Simulation summary

crystal & space group & theory & result \\
\hline
cubic GaCoFeSi & No. 216 & r²SCAN & density 8.02 g/cc; E$_{compound}$ − E$_{competing}$ phases 138 meV/atom; cohesive energy of the solid 4.39 eV per atom; density of states at the Fermi level 0.21 per eV per atom \\
cubic MnHf & No. 221 & PBE & density 12.14 g/cc; E$_{compound}$ − E$_{competing}$ phases 76 meV/atom; cohesive energy of the solid 5.26 eV per atom; density of states at the Fermi level 1.15 per eV per atom \\
EuMg2FeH8 & P-3m1 & r²SCAN & density 4.01 g/cc; E$_{compound}$ − E$_{competing}$ phases -18 meV/atom; cohesive energy of the solid 2.84 eV per atom \\
tetragonal Au$_3$BaGe & No. 129 & r²SCAN & density 11.32 g/cc; E$_{compound}$ − E$_{competing}$ phases -42 meV/atom; cohesive energy of the solid 3.82 eV per atom; density of states at the Fermi level 0.49 per eV per atom \\